Computed values

Q: What does GGA-PBEsol give for cubic NiBe4Si [F-43m, No. 216]?
A: The lattice parameter a is 5.933 Å.

Q: What does GGA-PBE give for Sn_Mg in cubic CdMgSc6C2 [Fm-3m, No. 225] (on 1 of 4 sublattice sites) (remark: doubtful: it includes the strain energy of another functional's geometry)?
A: The energy of substitution is -2.84 eV.

Task: estimate the DFT-LDA result for cubic BaF2(111) (10.9 Å thick film).
Answer: E_vac − E_VBM 7.61 eV

Q: What does GGA-PBEsol give for a neutral Mo-on-Se antisite (next to 3 W) in WMoSe4 [P-6m2] (24-atom cell, from the pure elements) (remark: doubtful: it includes the strain energy of another functional's geometry)?
A: The ΔEf is 5.18 eV.

Task: estimate the GGA-PBE result for S_N (site 1 of 2) in rhombohedral Zr4CN3 [R-3m, No. 166] (8.33% S substitution).
Answer: density of electronic states g(E) within roughly 0.4 eV on either side of the Fermi level 0.291 states/eV per atom

Task: estimate the GGA-PBEsol result for NiAs-type CuSn(10-10) (10.7 Å thick film).
Answer: work function 4.41 eV

Task: estimate the GGA-PBEsol result for B1 PbS(001) (18.0 Å thick film).
Answer: electron affinity (EA) 3.53 eV
In experiments on PbS (Fm-3m), the electron affinity is 4.6 eV (300 K).

Task: estimate the PET-OMat-S (machine-learned potential) result for N_C (next to 3 Si and 1 Ta) in hexagonal TaSiC2 [P6_3mc, No. 186] (on 1 of 16 sublattice sites).
Answer: energy of substitution -1.34 eV